DFT results

ordered BaAu2Si0.5Ge0.5S2Se2 (P2)
functional: PBEsol
average electron effective mass: 0.33 mₑ

MgCu2SiSe3Te (Cm)
functional: r²SCAN
average electron effective mass: 0.16 mₑ

Zr3Pt2NiGe3 (Imm2)
functional: r²SCAN
average electron effective mass: 0.95 mₑ

ordered SrTe0.5Se2.5 (Cmm2)
functional: r²SCAN
average electron effective mass: 0.62 mₑ

Y2ScInN4 (Pmm2)
functional: r2SCAN+D3(BJ)
average electron effective mass: 0.31 mₑ

K4Mg4As2BiSb (I4mm)
functional: optB86b-vdW
average electron effective mass: 0.12 mₑ

Ga2AlN2P (Imm2)
functional: r²SCAN
average electron effective mass: 0.18 mₑ

ordered Al0.75In0.25Se (Cm)
functional: r2SCAN+D3(BJ)
remark: doubtful
average electron effective mass: 0.43 mₑ

CsClF6 (R-3)
functional: r2SCAN-L
remark: doubtful
average electron effective mass: 3.40 mₑ

Cs2InCrI3Cl3 (Fmm2)
functional: PBEsol
average electron effective mass: 0.30 mₑ

ordered In0.6Ga0.4P0.8Sb0.2 (Cm)
functional: r²SCAN
average electron effective mass: 0.07 mₑ

manganese sulfate (MnSO4) (Cmcm)
functional: r²SCAN
average electron effective mass: 1.65 mₑ

zirconium diselenide (ZrSe2) (R-3m), sheet, 2 monolayers
functional: r2SCAN+D3(BJ)
remark: doubtful
average electron effective mass: 0.39 mₑ

AgCuAl2Se4 (I-42m)
functional: MS0
average electron effective mass: 0.15 mₑ

ordered Hf0.5Ti1.5Pd2InSb (C2)
functional: r²SCAN
remark: doubtful
average electron effective mass: 1.12 mₑ

Zn2GaNO2 (Cmc21)
functional: HISS
average electron effective mass: 0.26 mₑ